Computed values

According to r²SCAN, a (0 1 0) slab of CsBr3 (caesium tribromide) (space group Pnma, no. 62) (6.5 Å thick layer) has a surface energy per unit area of 0.08 J m-2.
At the GGA-PBEsol level, the MnAu5Cu6 (0 0 1) surface (space group Immm, no. 71) (17.8 Å thick layer) shows a N(E) within ~0.2 eV of EF of 0.378 states/eV per atom, a spin polarisation near the Fermi level of -20.46 % and a highest spin magnetic moment among all atomic sites of 3.774 μB.
According to HSE, Nb substituting for V in ZrVO4F (space group C2/m) (1 in 4) has a lattice parameter a of 9.090 Å, a unit-cell parameter b of 6.794 Å, a c lattice constant of 6.574 Å, an average nearest-neighbor distance at the 4-coordinate dopant site of 1.821 Å and a ΔV/V (per-atom volumes) of 2.587 %.
At the r²SCAN level, a substitutional Zr impurity at the Ti site (ZrTi) (site 1 of 2) in Ti2NbMo3N6 (space group R3, no. 146) (1 out of 8) shows a N(E) within ~0.4 eV of EF of 0.347 states/eV per atom.
Experimentally, undoped PbSe (halite, Fm-3m) has a band gap of 0.26 eV (298 K). At the vdW-DF3-opt1 level, a neutral Ar interstitial in rock-salt PbSe (space group Fm-3m) (32-atom cell) shows a theoretical largest spacing between adjacent energy levels near the Fermi level of 0.499 eV and a theoretical electronic gap between occupied and empty levels of 0.499 eV.
At the r2SCAN+D3(BJ) level, SbH4Br (space group P4/nmm, no. 129) shows an average volume per atom of 14.9 Å3/atom.
At the WC level, the (100) surface of RbK2PtO4 (space group I-4m2) (6.3 Å film) shows a theoretical band-gap energy of 0.00 eV.
At the GGA-PBEsol level, CsNa2TaSeS3 (space group Cm, no. 8) shows a harmonic mean of the directional hole effective masses of 1.310 m_0, a Hill shear modulus of 7.21 GPa, a Young's modulus (Voigt–Reuss–Hill average) of 19.25 GPa, a highest Γ-point phonon frequency of the simulation cell of 424.2 cm-1, a ΔH_mix relative to CsNa2TaS4 (I-42m) and CsNa2TaSe4 (I-42m) of -1.332 meV/atom and a Voigt-Reuss-Hill Poisson ratio ν_VRH of 0.335.
According to N12, a neutral S antisite on the Pt site (S_{Pt}) (site 2 of 3) in VPt3SSe7 (space group Pm, no. 6) (24-atom supercell) has a N(E) within ~0.4 eV of EF of 0.354 states/eV per atom, a spin polarisation near the Fermi level of 39.74 %, a net spin magnetisation per cell of 2.586 μB and a highest spin magnetic moment among all atomic sites of 1.294 μB.
At the GGA-PBEsol level, the ScIr2Ga4 (0001) surface (space group R-3m, no. 166) (13.8 Å thick layer) shows a workfunction of 4.18 eV.
According to HSE, CdHgZn2Te4 (space group Pmm2) has a theoretical largest spacing between adjacent energy levels near the Fermi level of 1.308 eV and a theoretical electronic gap between occupied and empty levels of 1.308 eV.
According to r²SCAN, the LaYO2 (10-10) surface (space group R-3m, no. 166) (11.0 Å thick layer) has a mean nearest-neighbour distance of 2.208 Å, a film thickness measured between the outermost atomic centers of 9.991 Å and a shortest interatomic contact of 2.033 Å.
At the SOGGA level, the Co4Ni5 (1 0 0) surface (space group I4/mmm, no. 139) (3.7 Å thick layer) shows a N(E) within ~0.2 eV of EF of 1.452 states/eV per atom, a spin polarisation near the Fermi level of -77.61 % and a highest spin magnetic moment among all atomic sites of 1.936 μB.
According to HSE, neutral C in an interstitial position (C_{i}) in Ta2Pt9Al (space group P4/mmm, no. 123) (24-atom cell, chemical potentials of the pure elements) (remark: doubtful: it includes the strain energy of another functional's geometry) has an E_form of 2.47 eV.
According to HSE, a substitutional S impurity at the O site (SO) (site 3 of 3) in La2ZnTiO6 (lanthanum zinc titanate) (space group P21/c, no. 14) (1 out of 24) has a lattice parameter a of 5.604 Å, a unit-cell parameter b of 5.755 Å, a c lattice constant of 9.727 Å, an average nearest-neighbor distance at the 2-coordinate dopant site of 2.291 Å and a ΔV/V (per-atom volumes) of 3.543 %.
At the GGA-PBEsol level, a substitutional Nb impurity at the Ti site (NbTi) in TiWSi (space group Pnma, no. 62) (1 out of 8) shows a N(E) within ~0.4 eV of EF of 0.499 states/eV per atom.